Relaxed structures from a DFT study of Mg on Si's site at the Si core of the Lomer edge dislocation in SiC (F-43m)

They can include metastable forms and reference structures, such as a clean host or a free molecule. Learned potentials proposed many of the starting structures, and made any amorphous part.

The defect in the dipole's cell (C280MgSi279, charge -1, net moment 1 μB), relaxed in r2SCAN:
560
Lattice="15.3561 -15.482 -1.5404 15.3562 15.482 1.5401 0 0 12.3218" pbc="T T T"
Si 15.321 -13.82 0
C 13.918 -12.654 0
C 16.973 -12.727 0.001
Si 15.747 -9.398 0.002
Si 18.825 -9.438 0.004
Si 12.738 -9.322 0.001
Si 9.729 -9.21 0.001
C 14.274 -8.266 0
C 17.307 -8.301 0
C 20.41 -8.318 -0.016
C 8.188 -8.199 0.001
C 11.27 -8.211 0.001
Si 6.649 -5.166 0
Si 9.727 -5.166 0
Si 12.735 -5.074 0
Si 15.73 -4.988 0
Si 18.815 -4.943 -0.001
Si 21.964 -4.878 0
Si 25.124 -4.878 0
C 8.188 -4.186 -0.001
C 5.178 -4.064 0
C 11.197 -4.064 0
C 14.163 -3.908 0
C 17.21 -3.856 0
C 20.336 -3.786 0
C 26.752 -3.787 0
C 23.544 -3.688 0
Si 7.036 -1.048 -0.004
Si 9.339 -1.047 -0.004
Si 4.175 -0.685 -0.003
Si 12.2 -0.685 -0.003
Si 1.13 -0.581 0.001
Si 15.245 -0.581 0.001
Si 18.351 -0.514 0
Si 28.737 -0.514 0
Si 21.549 -0.365 0
Si 25.54 -0.365 0
C 8.188 2.171 1.372
C 15.072 -14.906 1.541
Si 14.072 -11.565 1.541
Si 17.118 -11.628 1.541
C 18.725 -10.563 1.54
C 15.653 -10.491 1.541
C 12.674 -10.377 1.541
Si 8.188 -7.186 1.541
Si 11.273 -7.189 1.541
Si 14.286 -7.197 1.541
Si 17.322 -7.19 1.541
Si 20.425 -7.193 1.54
Si 23.544 -7.207 1.54
C 6.641 -6.181 1.541
C 9.735 -6.181 1.541
C 12.777 -6.121 1.541
C 15.784 -6.081 1.541
C 18.858 -6.064 1.54
C 21.985 -6.027 1.54
Si 8.188 -3.182 1.539
Si 5.251 -3.02 1.54
Si 11.124 -3.02 1.54
Si 14.038 -2.822 1.541
Si 17.091 -2.755 1.541
Si 20.253 -2.665 1.54
Si 26.836 -2.665 1.54
Si 23.544 -2.537 1.54
C 6.773 -2.058 1.538
C 9.602 -2.058 1.538
C 3.931 -1.763 1.541
C 12.445 -1.763 1.541
C 15.46 -1.669 1.541
C 18.555 -1.609 1.541
C 28.533 -1.609 1.54
C 21.769 -1.478 1.54
C 25.319 -1.478 1.54
Si 6.258 1.405 1.527
Si 10.118 1.405 1.527
Si 3.064 1.6 1.543
Si 13.312 1.6 1.542
Si 16.411 1.662 1.541
Si 19.436 1.757 1.54
Si 27.652 1.757 1.54
Si 22.255 2.084 1.54
Si 24.833 2.084 1.54
C 4.799 2.651 1.544
C 11.576 2.65 1.544
C 14.758 2.755 1.541
C 17.814 2.828 1.541
C 20.701 3.046 1.54
C 26.387 3.046 1.54
C 23.544 3.32 1.54
Si 12.907 6.044 1.544
Si 15.985 6.084 1.542
Si 18.994 6.16 1.541
Si 22.002 6.272 1.541
C 8.188 7.119 1.544
C 11.322 7.164 1.524
C 14.425 7.181 1.54
C 17.457 7.216 1.541
C 20.461 7.271 1.541
Si 18.997 10.407 1.541
Si 12.917 10.539 1.539
Si 16.002 10.494 1.54
C 14.522 11.626 1.54
C 17.569 11.574 1.541
Si 6.59 5.965 1.565
Si 9.786 5.965 1.565
Si 15.322 -13.819 3.081
C 13.919 -12.654 3.081
C 16.975 -12.727 3.08
Si 15.746 -9.398 3.08
Si 18.825 -9.438 3.077
Si 12.738 -9.322 3.08
Si 9.729 -9.21 3.081
C 14.274 -8.266 3.081
C 17.307 -8.301 3.081
C 20.41 -8.319 3.096
C 8.188 -8.198 3.081
C 11.27 -8.21 3.081
Si 6.649 -5.165 3.081
Si 9.726 -5.165 3.081
Si 12.734 -5.073 3.081
Si 15.729 -4.988 3.081
Si 18.815 -4.943 3.082
Si 21.964 -4.878 3.08
Si 25.124 -4.878 3.08
C 8.188 -4.183 3.081
C 5.179 -4.063 3.081
C 11.196 -4.063 3.081
C 14.162 -3.907 3.081
C 17.21 -3.856 3.081
C 20.336 -3.786 3.081
C 26.752 -3.786 3.081
C 23.544 -3.688 3.081
Si 7.041 -1.051 3.081
Si 9.334 -1.051 3.081
Si 4.187 -0.678 3.082
Si 12.189 -0.677 3.082
Si 1.134 -0.58 3.081
Si 15.241 -0.58 3.081
Si 18.35 -0.514 3.081
Si 28.739 -0.514 3.081
Si 21.548 -0.365 3.081
Si 25.54 -0.365 3.081
C 5.903 0.362 3.082
C 10.472 0.362 3.082
C 2.806 0.514 3.081
C 13.569 0.514 3.081
C 16.66 0.576 3.081
C 19.758 0.673 3.081
C 27.33 0.673 3.081
C 22.725 1.067 3.081
C 24.363 1.067 3.081
Mg 8.188 3.637 3.088
Si 4.91 3.796 3.081
Si 11.465 3.795 3.081
Si 14.614 3.854 3.081
Si 17.66 3.917 3.081
Si 20.61 4.098 3.081
Si 26.478 4.098 3.081
Si 23.544 4.285 3.081
C 6.428 4.91 3.079
C 9.947 4.91 3.079
C 13.006 4.918 3.081
C 16.079 4.99 3.081
C 19.058 5.105 3.081
C 22.014 5.267 3.081
C 25.074 5.267 3.081
Si 11.306 8.289 3.081
Si 14.41 8.292 3.081
Si 17.445 8.285 3.081
Si 20.459 8.293 3.081
C 12.874 9.418 3.081
C 15.948 9.401 3.081
C 18.955 9.361 3.081
C 9.746 9.455 3.081
Si 14.641 12.726 3.081
Si 17.694 12.66 3.081
C 16.271 13.813 3.081
C 15.07 -14.906 4.621
Si 14.078 -11.566 4.62
Si 17.13 -11.632 4.618
C 18.764 -10.562 4.619
C 15.667 -10.491 4.62
C 12.679 -10.377 4.621
Si 8.188 -7.186 4.621
Si 11.273 -7.189 4.621
Si 14.287 -7.197 4.621
Si 17.324 -7.19 4.621
Si 20.425 -7.191 4.623
Si 23.544 -7.21 4.613
C 6.641 -6.181 4.621
C 9.735 -6.181 4.621
C 12.777 -6.121 4.621
C 15.785 -6.081 4.622
C 18.859 -6.063 4.627
C 21.987 -6.029 4.622
Si 8.188 -3.181 4.623
Si 5.251 -3.02 4.623
Si 11.124 -3.02 4.622
Si 14.038 -2.821 4.621
Si 17.091 -2.755 4.622
Si 20.253 -2.665 4.621
Si 26.835 -2.665 4.621
Si 23.544 -2.536 4.621
C 6.773 -2.058 4.624
C 9.602 -2.057 4.624
C 3.931 -1.763 4.622
C 12.445 -1.762 4.622
C 15.46 -1.669 4.621
C 18.555 -1.609 4.621
C 28.533 -1.609 4.621
C 21.769 -1.478 4.621
C 25.319 -1.478 4.621
Si 6.273 1.41 4.636
Si 10.103 1.41 4.636
Si 3.067 1.601 4.619
Si 13.309 1.601 4.619
Si 16.41 1.662 4.621
Si 19.436 1.757 4.621
Si 27.653 1.758 4.621
Si 22.255 2.084 4.621
Si 24.833 2.084 4.621
C 4.803 2.65 4.617
C 11.573 2.65 4.617
C 14.757 2.754 4.62
C 17.813 2.828 4.621
C 20.701 3.046 4.621
C 26.387 3.046 4.621
C 23.544 3.32 4.621
Si 6.59 5.963 4.597
Si 9.785 5.963 4.597
Si 12.907 6.044 4.617
Si 15.985 6.084 4.62
Si 18.994 6.16 4.621
Si 22.002 6.272 4.621
C 8.188 7.118 4.617
C 11.321 7.163 4.637
C 14.425 7.181 4.622
C 17.457 7.216 4.621
C 20.462 7.272 4.621
Si 18.997 10.408 4.621
Si 12.917 10.539 4.622
Si 16.003 10.494 4.621
C 14.522 11.626 4.622
C 17.569 11.574 4.622
C 8.188 2.175 4.77
Si 8.188 3.559 6.144
C 6.598 4.78 6.15
C 9.778 4.78 6.15
Si 15.319 -13.82 6.161
C 13.918 -12.653 6.161
C 16.972 -12.726 6.161
Si 15.751 -9.399 6.16
Si 18.833 -9.444 6.158
Si 12.74 -9.322 6.161
Si 9.73 -9.21 6.161
C 20.433 -8.351 6.16
C 14.278 -8.267 6.161
C 17.316 -8.305 6.161
C 8.188 -8.199 6.161
C 11.272 -8.211 6.161
Si 6.649 -5.166 6.162
Si 9.727 -5.166 6.162
Si 12.735 -5.074 6.162
Si 15.731 -4.988 6.162
Si 18.816 -4.943 6.163
Si 21.966 -4.878 6.161
Si 25.122 -4.878 6.161
C 8.188 -4.185 6.163
C 5.178 -4.064 6.162
C 11.197 -4.064 6.162
C 14.164 -3.908 6.162
C 17.211 -3.856 6.163
C 20.337 -3.787 6.162
C 26.751 -3.787 6.162
C 23.544 -3.688 6.162
Si 7.036 -1.046 6.166
Si 9.339 -1.046 6.166
Si 4.177 -0.683 6.166
Si 12.198 -0.683 6.166
Si 1.131 -0.58 6.161
Si 15.244 -0.58 6.161
Si 18.351 -0.514 6.161
Si 28.737 -0.514 6.161
Si 21.549 -0.364 6.161
Si 25.54 -0.364 6.161
C 5.878 0.352 6.171
C 10.498 0.352 6.171
C 2.8 0.513 6.161
C 13.575 0.513 6.16
C 16.662 0.576 6.161
C 19.759 0.673 6.161
C 27.329 0.673 6.161
C 22.725 1.068 6.161
C 24.363 1.068 6.161
Si 4.917 3.757 6.152
Si 11.459 3.756 6.152
Si 14.602 3.849 6.159
Si 17.654 3.916 6.161
Si 20.608 4.098 6.161
Si 26.48 4.098 6.161
Si 23.544 4.285 6.161
C 12.968 4.92 6.159
C 16.065 4.991 6.161
C 19.053 5.105 6.161
C 22.013 5.266 6.161
C 25.075 5.267 6.161
Si 11.306 8.291 6.163
Si 14.408 8.291 6.162
Si 17.444 8.285 6.161
Si 20.458 8.292 6.161
C 12.873 9.419 6.167
C 15.946 9.4 6.162
C 18.954 9.361 6.162
C 9.745 9.453 6.163
Si 14.641 12.727 6.162
Si 17.694 12.66 6.162
C 16.271 13.813 6.162
C 15.07 -14.906 7.701
Si 14.078 -11.565 7.701
Si 17.128 -11.633 7.701
C 18.763 -10.561 7.701
C 15.667 -10.491 7.701
C 12.679 -10.377 7.701
Si 8.188 -7.187 7.702
Si 11.274 -7.19 7.701
Si 14.29 -7.198 7.701
Si 17.328 -7.194 7.701
Si 20.437 -7.205 7.701
Si 23.544 -7.209 7.701
C 6.64 -6.183 7.702
C 9.736 -6.183 7.701
C 12.779 -6.122 7.701
C 15.789 -6.084 7.701
C 18.867 -6.072 7.701
C 21.989 -6.033 7.701
Si 8.188 -3.183 7.703
Si 5.25 -3.022 7.703
Si 11.126 -3.022 7.703
Si 14.04 -2.824 7.702
Si 17.091 -2.755 7.701
Si 20.254 -2.664 7.701
Si 26.834 -2.664 7.701
Si 23.544 -2.536 7.701
C 6.772 -2.06 7.704
C 9.603 -2.06 7.704
C 3.927 -1.767 7.704
C 12.449 -1.767 7.704
C 15.461 -1.669 7.701
C 18.556 -1.609 7.701
C 28.532 -1.609 7.701
C 21.77 -1.478 7.701
C 25.319 -1.478 7.701
Si 6.228 1.422 7.701
Si 10.148 1.422 7.701
Si 3.052 1.596 7.7
Si 13.324 1.596 7.7
Si 16.413 1.662 7.701
Si 19.436 1.758 7.701
Si 27.652 1.758 7.701
Si 22.255 2.084 7.701
Si 24.833 2.084 7.701
C 8.188 2.395 7.716
C 4.782 2.652 7.701
C 11.594 2.652 7.701
C 14.76 2.756 7.701
C 17.813 2.829 7.701
C 20.701 3.046 7.701
C 26.388 3.046 7.701
C 23.544 3.321 7.701
Si 6.626 5.943 7.691
Si 9.75 5.943 7.692
Si 12.899 6.038 7.699
Si 15.98 6.083 7.701
Si 18.992 6.16 7.701
Si 22.002 6.272 7.701
C 8.188 7.112 7.699
C 11.299 7.131 7.7
C 14.416 7.177 7.701
C 17.453 7.215 7.701
C 20.46 7.271 7.701
Si 18.996 10.407 7.702
Si 12.916 10.539 7.704
Si 16.001 10.493 7.702
C 14.521 11.626 7.703
C 17.568 11.574 7.702
Si 15.318 -13.82 9.242
C 13.918 -12.653 9.242
C 16.971 -12.726 9.242
Si 15.751 -9.398 9.242
Si 18.833 -9.444 9.244
Si 12.74 -9.322 9.242
Si 9.73 -9.21 9.242
C 14.278 -8.267 9.242
C 17.316 -8.305 9.242
C 20.432 -8.35 9.242
C 8.188 -8.199 9.242
C 11.272 -8.211 9.242
Si 6.648 -5.168 9.242
Si 9.727 -5.168 9.242
Si 12.736 -5.076 9.241
Si 15.732 -4.989 9.241
Si 18.816 -4.943 9.239
Si 21.966 -4.878 9.241
Si 25.122 -4.878 9.241
C 8.188 -4.188 9.242
C 5.177 -4.066 9.242
C 11.198 -4.066 9.242
C 14.165 -3.91 9.241
C 17.211 -3.856 9.24
C 20.337 -3.787 9.24
C 26.751 -3.787 9.24
C 23.544 -3.688 9.24
Si 7.037 -1.047 9.242
Si 9.338 -1.047 9.242
Si 4.176 -0.684 9.242
Si 12.2 -0.684 9.242
Si 1.129 -0.582 9.242
Si 15.246 -0.582 9.242
Si 18.352 -0.514 9.241
Si 28.737 -0.514 9.241
Si 21.549 -0.364 9.242
Si 25.54 -0.364 9.241
C 5.893 0.366 9.242
C 10.483 0.366 9.242
C 2.8 0.512 9.242
C 13.575 0.513 9.242
C 16.662 0.576 9.242
C 19.759 0.673 9.242
C 27.329 0.673 9.242
C 22.725 1.068 9.242
C 24.363 1.068 9.242
Si 8.188 3.59 9.243
Si 4.911 3.758 9.242
Si 11.465 3.758 9.242
Si 14.604 3.849 9.242
Si 17.654 3.916 9.242
Si 20.608 4.098 9.242
Si 26.48 4.098 9.242
Si 23.544 4.286 9.242
C 6.598 4.785 9.242
C 9.778 4.785 9.242
C 12.968 4.92 9.242
C 16.065 4.991 9.242
C 19.053 5.105 9.242
C 22.013 5.267 9.242
C 25.075 5.267 9.242
Si 11.295 8.277 9.241
Si 14.404 8.288 9.241
Si 17.442 8.283 9.241
Si 20.457 8.291 9.242
C 9.743 9.449 9.241
C 12.865 9.409 9.242
C 15.943 9.398 9.241
C 18.952 9.359 9.241
Si 14.641 12.727 9.242
Si 17.691 12.658 9.243
C 16.27 13.813 9.242
C 15.069 -14.906 10.782
Si 14.077 -11.566 10.783
Si 17.129 -11.632 10.784
C 18.764 -10.561 10.784
C 15.667 -10.491 10.783
C 12.679 -10.377 10.782
Si 8.188 -7.187 10.782
Si 11.274 -7.19 10.782
Si 14.288 -7.198 10.782
Si 17.324 -7.19 10.782
Si 20.425 -7.19 10.779
Si 23.544 -7.209 10.79
C 6.64 -6.182 10.782
C 9.735 -6.182 10.782
C 12.778 -6.122 10.782
C 15.786 -6.082 10.781
C 18.859 -6.062 10.776
C 21.987 -6.028 10.78
Si 8.188 -3.184 10.78
Si 5.25 -3.023 10.781
Si 11.126 -3.022 10.781
Si 14.041 -2.825 10.781
Si 17.092 -2.756 10.781
Si 20.254 -2.665 10.781
Si 26.835 -2.665 10.781
Si 23.544 -2.536 10.782
C 6.772 -2.06 10.779
C 9.603 -2.06 10.779
C 3.926 -1.767 10.78
C 12.449 -1.767 10.78
C 15.462 -1.67 10.782
C 18.556 -1.61 10.781
C 28.532 -1.61 10.781
C 21.77 -1.478 10.781
C 25.319 -1.478 10.781
Si 6.226 1.422 10.783
Si 10.15 1.422 10.783
Si 3.051 1.596 10.783
Si 13.325 1.596 10.783
Si 16.414 1.662 10.782
Si 19.436 1.757 10.782
Si 27.652 1.758 10.782
Si 22.255 2.084 10.782
Si 24.833 2.084 10.782
C 8.188 2.392 10.776
C 4.781 2.653 10.783
C 11.594 2.652 10.783
C 14.76 2.756 10.782
C 17.814 2.829 10.782
C 20.701 3.046 10.782
C 26.388 3.046 10.782
C 23.544 3.321 10.782
Si 6.625 5.945 10.79
Si 9.751 5.945 10.79
Si 12.899 6.038 10.784
Si 15.98 6.083 10.783
Si 18.991 6.16 10.782
Si 22.002 6.272 10.782
C 8.188 7.113 10.784
C 11.299 7.132 10.783
C 14.416 7.177 10.782
C 17.453 7.215 10.782
C 20.46 7.271 10.782
Si 18.995 10.406 10.782
Si 12.915 10.539 10.78
Si 16 10.492 10.781
C 14.52 11.626 10.78
C 17.566 11.572 10.782
C 5.876 0.351 12.312
C 10.499 0.351 12.312
C 2.8 0.512 12.323
C 13.576 0.512 12.323
C 16.662 0.576 12.322
C 19.759 0.673 12.322
C 27.329 0.673 12.322
C 22.725 1.067 12.322
C 24.363 1.067 12.322
Si 8.188 3.575 12.337
Si 4.915 3.757 12.33
Si 11.46 3.757 12.33
Si 14.602 3.849 12.325
Si 17.654 3.916 12.323
Si 20.608 4.098 12.322
Si 26.48 4.098 12.322
Si 23.544 4.285 12.322
C 6.597 4.784 12.333
C 9.779 4.783 12.333
C 12.968 4.92 12.324
C 16.065 4.991 12.323
C 19.053 5.105 12.322
C 22.013 5.267 12.322
C 25.075 5.267 12.322
Si 11.307 8.292 12.32
Si 14.408 8.291 12.322
Si 17.444 8.284 12.322
Si 20.458 8.292 12.322
C 12.873 9.419 12.316
C 15.946 9.4 12.322
C 18.954 9.36 12.322
C 9.745 9.453 12.32
Si 14.64 12.726 12.321
Si 17.691 12.657 12.321
C 16.27 13.812 12.322
